Simulation summary

Compound & Symmetry & Functional & Mean imaginary part of the interband dielectric function from 800 to 2500 nm \\
\hline
Ge$_{6}$Nb$_{10}$P & P$\bar{3}$1m & r2SCAN & 50 \\
CCa$_{2}$Ge$_{2}$Os$_{2}$ & C2/m & r2SCAN & 17 \\
BiCuTi & Pmma & r2SCAN+rVV10 & 24 \\
Nb$_{3}$Se$_{6}$Sn & P6$_{3}$22 & r2SCAN & 2.1 \\